Computed values

We ran r2SCAN+D3(BJ)-ATM on the neutral Va_S defect (site 3 of 4) in monoclinic Pt4S4Se3Te (space group Pm) (24-atom simulation cell, with respect to the elemental phases) (remark: doubtful: it includes the strain energy of another functional's geometry) and found that its formation enthalpy is 2.08 eV.
When the neutral Se_As defect in monoclinic Sc6As2Te3Se (space group C2/m) (36-atom simulation cell, with respect to the elemental phases) is calculated with r2SCAN+SOC (remark: doubtful: it includes the strain energy of another functional's geometry), the formation enthalpy is -0.18 eV.
We ran DFT (r2SCAN) on the neutral C_i defect in tetragonal TaTi4C4 (space group I4/m) (36-atom simulation cell, with respect to the elemental phases) and found that its formation enthalpy is -2.56 eV.
When a neutral Pt-on-Sc antisite in ScPt4Al3 (space group R-3m) (32-atom cell, from the pure elements) is calculated with DFT-PBEsol, the formation enthalpy is 1.98 eV.